{"formula": "ZrSn3O8", "sg": "I-42m", "xc": "r²SCAN", "remark": "doubtful: the cell and its end members may not have kept one structure", "energy of mixing from SnO2 and ZrO2 in the P42/nmc structure [meV/atom]": -6.722}